V4N (space group Pm-3m), on the lattice of Mn4N
functional: r²SCAN
near-Fermi-level density of states (DOS, window half-width ≈ 0.2 eV): 1.235 states/eV per atom
C11: 168.7 GPa
C12: 197.5 GPa
C44: -40.32 GPa

tetragonal CaLaCo₄As₄ (space group P4/mmm, #123)
functional: GGA-PBEsol
near-Fermi-level density of states (DOS, window half-width ≈ 0.2 eV): 0.613 states/eV per atom
degree of spin polarisation around EF: 12.40 %
arithmetic mean of the Voigt and Reuss shear moduli: 50.26 GPa
E_VRH: 130.2 GPa
C11: 206.5 GPa
C12: 50.78 GPa